Computed values

* tetragonal Zn2InP2 (space group I4/mmm, tetragonal): HSE06 calculated electronic band gap 0.00 eV
* tetragonal PdZnC4N4 (space group P42/mcm, tetragonal), pressure: 3 GPa: HSE06 calculated electronic band gap 5.36 eV
* orthorhombic Ba2CuPd3Zn4 (space group C222, orthorhombic): PBEsol V/N 20.1 Å3/atom
* monoclinic C5FeO5 (space group C2/c, monoclinic), pressure: 1.5 GPa: mBEEF me* 3.45 m_0
* Li2ZnTi3O8 (space group P213), -1.6% biaxial strain in the (001) plane: PET-MAD-S 1.6 (machine-learned potential) E_strained − E_unstrained 2.986 meV/atom, average in-plane stress (tensile positive) -2.989 GPa
* orthorhombic ordered Sn0.5Si0.5Pb3 (space group Amm2, orthorhombic): r2SCAN DOS within ~0.2 eV of EF 0.472 states/eV per atom
* A-La2O3, uniaxial [11-20] strain of -1%: PBEsol (remark: doubtful) me* 1.35 m_0
* BiSeI (space group P21/m), +1% biaxial strain in the (100) plane, other dimensions held: rev-vdW-DF2 me* 0.22 m_0
* Fe2Si (space group P-3m1), -0.8% uniaxial strain along [0001]: LDA total magnetic moment per atom 0.64 μB per atom
* CsGeO6Br (space group P312), on the lattice of CsGeO6I: MACE-MPA-0 (machine-learned potential) elastic stiffness constant C44 4.16 GPa, νH 0.318, longitudinal sound speed in the polycrystalline material 3.555 km s⁻¹, vt (polycrystal) 1.838 km s⁻¹, θD^el 234.1 K
* rhombohedral ZnZrF6 (space group R-3, rhombohedral): PBE0 calculated lowest direct band-gap energy E_dir 9.556 eV
* zircon-type YbAsO4, uniaxial [001] strain of +1.5%: HSE06 (remark: 4f levels left out) calculated lowest direct band-gap energy E_dir 5.890 eV, E_strained − E_unstrained 2.324 meV/atom, longitudinal stress in uniaxial tension (+) or compression (−) 4.061 GPa
* monoclinic GeSbTe3 (space group P21/m, monoclinic), shear strain of +0.75% between the [010] and [100] directions: r2SCAN (remark: doubtful) DOS within ~0.2 eV of EF 0.533 states/eV per atom
* BaYFe2O5 (space group P4/mmm): LDA (remark: not the ground state) DOS within ~0.2 eV of EF 0.513 states/eV per atom, spin polarisation of the electronic states near the Fermi level -39.46 %, maximum local spin moment 3.043 μB
* Co2Al3 (space group P-3m1): WC DOS within ~0.2 eV of EF 0.778 states/eV per atom
* orthorhombic BeCu2PbSe4 (space group Ama2, orthorhombic): MACE-MPA-0 (machine-learned potential) incompressibility 53 GPa